Calculated properties

ZrSiC2(11-20) slab (No. 160), 9.9 Å thick / LDA / calculated minimum direct band gap 0.835 eV
NiAs-type ZrTe (P63/mmc), (11-20) surface, 3.7 Å film / LDA / electronic DOS in a window of about ±0.4 eV centered on the Fermi energy 1.234 states/eV per atom
MnWO4 (P2/c), Nb substituting for W, 1 in 4 / PBEsol / unit cell dimension a 4.682 Å / b-axis length 5.680 Å / c-axis lattice parameter 4.979 Å / mean dopant-site bond length (CN = 6) 2.015 Å / ΔV_atom/V_atom -1.707 %
MoWS3Se, sheet / SCAN (remark: doubtful) / ionization potential (IP) 6.10 eV
In3As2Sb(11-20) slab (No. 156), 6.6 Å thick / HSE06 / calculated VBM–CBM gap 0.85 eV
CuAl7 (Cmmm), (010) surface, 5.8 Å film / PBE / surface energy per unit area 0.93 J/m²
CePdBi (F-43m), (110) surface, 12.1 Å film / PBE / mean nearest-neighbor separation 2.886 Å / distance between the top and bottom atomic planes of the slab 9.940 Å / shortest interatomic distance d_min 2.768 Å
ZnMgGe2O6 (No. 8) / PBEsol / average distance between Mg and its 6 nearest neighbours 2.084 Å / average distance between Zn and its 6 nearest neighbours 2.096 Å
Mg2Zn5CdO8 (Pm) / MACE-MPA-0+D3(BJ) (machine-learned potential) / formation energy -1.82 eV/atom
ordered Zr0.5Ti0.5N (No. 123), neutral vacant Zr site (Va_Zr), 32-atom supercell / PBEsol / average nearest-neighbor outward relaxation at the defect site 0.004 Å / largest displacement magnitude among host-lattice atoms 0.112 Å
rocksalt lead(II) selenide(001) slab, 9.2 Å thick / HSE06@PBE / calculated VBM–CBM gap 1.08 eV [measured: bulk PbSe (rocksalt, Fm-3m): band gap = 0.26 eV (direct)]
ordered Sn0.25Si0.75O2 (No. 71), Ga at the Si position (Ga_Si) (6-fold site), 1/12 substitution / r2SCAN / calculated widest gap in the density of states around EF 4.408 eV / calculated energy gap between occupied and unoccupied states 0.000 eV
In3P2As (P3m1), (11-20) surface, 6.2 Å film / PBEsol (remark: doubtful: it includes the strain energy of another functional's geometry) / surface energy per unit area 0.68 J/m²
NbTa2N3(10-10) slab (No. 189), 18.0 Å thick / PBE / electronic DOS in a window of about ±0.2 eV centered on the Fermi energy 0.304 states/eV per atom
BiSb3Se2Te4 (No. 8), neutral vacant Te site (Va_Te) (site 3 of 4), 30-atom supercell / HSE06@PBE / calculated widest gap in the density of states around EF 0.364 eV / calculated energy gap between occupied and unoccupied states 0.364 eV
InGaAl2P4 (P3m1) / r2SCAN0 / calculated widest gap in the density of states around EF 2.916 eV / calculated energy gap between occupied and unoccupied states 2.916 eV
FeF2 (ferrous fluoride) (No. 136) / PBEsol (remark: not the ground state) / magnetization M 1.33 μB per atom [measured: FeF2 (amorphous): saturation moment per atom = 1.3 μB (film, approximate; saturated at high field, below 21 K, magnetization)]
ordered InTe0.5S0.5, sheet / PBE (remark: doubtful) / electron affinity χ 3.91 eV
Cd10SeSTe8 (No. 8) / Stillinger-Weber (force field) / atomic volume 32.3 Å3/atom
AgSe(010) slab (No. 15), 8.2 Å thick / PBEsol (remark: doubtful: it includes the strain energy of another functional's geometry) / surface energy per unit area 0.66 J/m²
Al3Pd2NiY3 (No. 174) / MACE-MPA-0 (machine-learned potential) / atomic volume 19.8 Å3/atom
orthorhombic calcium dichloride (No. 58) / r2SCAN+D3(BJ) / calculated VBM–CBM gap 6.07 eV [measured: band gap = 10.5 eV (single crystal, XPS and quantum yield)]
Sn7GeSi4C4 (No. 8) / r2SCAN / formation energy 0.25 eV/atom
Cd2STe (P3m1), In substituting for Cd (next to 3 S and 1 Te), under +3% of biaxial strain in the (0001) plane (on the ordered crystal's own axes), 1 in 18 / LDA (remark: doubtful: it includes the strain energy of another functional's geometry) / ΔE_sub 0.33 eV
ordered Mg0.75Zn0.25O (No. 221), Ag at the Zn position (Ag_Zn), 1/4 substitution / PBE / calculated widest gap in the density of states around EF 1.344 eV / calculated energy gap between occupied and unoccupied states 0.000 eV
AlBN2 (P3m1), (11-20) surface, 7.1 Å film / PBEsol / surface energy per unit area 1.14 J/m²
In2NSb (No. 160) / PET-OMat-S (machine-learned potential) / atomic volume 24.7 Å3/atom
L10 FePt(110) slab, 9.5 Å thick / PBEsol / surface energy per unit area 2.54 J/m²
Cu3Ni4Co3 (No. 156), Fe at the Co position (Fe_Co) (next to 6 Co and 6 Ni), Fe doping level: 16.7% / PBEsol / electronic DOS in a window of about ±0.4 eV centered on the Fermi energy 0.929 states/eV per atom / spin polarization near EF -42.91 % / net magnetic moment of the simulation cell (spin only) 14.47 Bohr magnetons / maximum site-projected spin moment 2.384 Bohr magnetons
SnHfS4 (No. 164), Bi at the Sn position (Bi_Sn), 1/4 substitution / PBE (remark: doubtful: it includes the strain energy of another functional's geometry) / ΔE_sub 1.20 eV
alpha-SnO (P4/nmm), sheet, 4 layers / LDA / calculated minimum direct band gap 1.700 eV [measured: bulk SnO (P4/nmm): smallest direct gap = 2.27 eV]
SiO2 (silicon dioxide) (No. 141), (100) surface, 3.5 Å thick / PBEsol / ionization potential (IP) 8.09 eV [measured: SiO2 (amorphous): ionisation energy = 9.4 eV]